SOGGA run on Y2FeC (space group Immm), +1% biaxial strain in the (001) plane, other dimensions held finished: net magnetic moment μ = 0.21 μB/atom
DFT (LDA) run on CdMn3Se2Te2 (space group R3m) (remark: not the ground state) finished: electronic DOS in a window of about ±0.2 eV centered on the Fermi energy = 0.370 states/eV per atom, near-EF spin polarization = -77.96 %, highest spin moment of any atom = 4.763 μ_B
DFT-r2SCAN run on HgGeSe (space group Pmn21) (remark: doubtful: it relaxed to a cell whose proportions differ from the given one's by over 8%) finished: electron effective mass m* = 0.26 m₀
DFT-r2SCAN run on orthorhombic GaCoV₂ (space group #71) finished: formation energy per atom = -0.20 eV atom⁻¹
DFT-r2SCAN run on tetragonal ZrHf₃O₈ (space group #121), -1% biaxial strain in the (001) plane (remark: without LO-TO splitting) finished: highest Γ-point phonon frequency = 735 cm-1
EAM (force field) run on rhombohedral Cu₄AgAl₂ (space group #160) finished: atomic volume = 14.2 Å³ per atom
rev-vdW-DF2 run on trigonal Zn₂In₂O₅ (space group #164), on the lattice of Sc2Zn2O5 finished: electron effective mass m* = 0.19 m₀
rVV10 run on orthorhombic SnFI (space group #62) finished: harmonic average of the effective mass of holes over crystal directions = 1.067 m₀, G_VRH = 8.81 GPa, isotropic Young's modulus in the Voigt–Reuss–Hill (VRH) scheme = 23.93 GPa, ν_VRH = 0.359, longitudinal wave speed cL in a polycrystal = 2.717 km s⁻¹
DFT-r2SCAN run on tetragonal Sn₂Ge₂SSe₃ (space group #139), at 2 GPa finished: volumetric strain = -3.108 %
DFT-r2SCAN run on trigonal Fe₄ZrHf (space group #164) finished: net magnetic moment μ = 1.23 μB/atom
WC run on tetragonal PtCo₂W (space group #139), at 5 GPa finished: electronic DOS in a window of about ±0.4 eV centered on the Fermi energy = 1.048 states/eV per atom, highest spin moment of any atom = 0.649 μ_B
DFT-HSE06 run on LuTaN2 (space group P63/mmc) (remark: doubtful: it includes the strain energy of another functional's geometry) finished: formation energy per atom = -1.64 eV atom⁻¹
DFT-HSE06 run on tetragonal B₂PSb (space group #122) finished: formation energy per atom = -0.03 eV atom⁻¹
PET-OMAD-S (machine-learned potential) run on monoclinic PdPt₂IrSi₄ (space group #6), -0.8% uniaxial strain along [001] finished: E_strained − E_unstrained = 0.563 meV atom⁻¹, σ (uniaxial, tension positive) = -1.492 GPa
r2SCAN+rVV10 run on monoclinic PbIn₂Cl₂Br₂ (space group #12), -1.2% biaxial strain in the (001) plane finished: electron effective mass m* = 0.63 m₀
DFT-PBEsol run on tetragonal GaPt₆Ta (space group #123) finished: atomic volume = 15.1 Å³ per atom